clean Si(100)-p(2×2) buckled-dimer surface after addition of 6.8 HBr per nm², recoil ejection of SiBr3(SiH) from the surface, one run with SiBr<sub>3</sub>(SiH) recoiling as a unit at an initial 7.341 eV along the outward normal, bound to the surface by 2 Si–Si bonds, its Si starting 3.10 Å below the uppermost atom, 1.18 nm² supercell at 0 K | r²SCAN molecular dynamics | mag. moment on the SiBr<sub>3</sub>(SiH) (atomic spheres, 24.99 fs) 0.00 μB | mag. moment on the SiBr<sub>3</sub>(SiH) (atomic spheres, 49.19 fs) 0.00 μB | mag. moment on the SiBr<sub>3</sub>(SiH) (atomic spheres, 79.99 fs) 0.00 μB | mag. moment on the SiBr<sub>3</sub>(SiH) (atomic spheres, 115.19 fs) 0.00 μB | mag. moment on the SiBr<sub>3</sub>(SiH) (atomic spheres, 172.39 fs) 0.00 μB | mag. moment on the SiBr<sub>3</sub>(SiH) (atomic spheres, 293.39 fs) 0.00 μB